Computed values

Crystal & System & Theory & Remark & d_Si-Si [Å] & Minimum Si–Ge bond length [Å] & Longest Si–Ge bond [Å] & Si–C(ads) bond length [Å] \\
\hline
Cl:Si$_{0.5}$Ge$_{0.5}$(100)-(2×1) with both atoms of every dimer singly Cl-terminated & surface Si atom (bonded to Si and 2 Ge, and to C of the adsorbate; 2.0 Å below the adsorbate-free surface's top heavy atom) beside reacted MgCp2 (turned into C10H10ClMg (with Cl from the slab, on Cl and Si)), adsorbed at an areal density of 0.82/nm² & r2SCAN+rVV10 & one random arrangement of the alloy; other products may be lower & 2.37 & 2.40 & 2.49 & 1.84 \\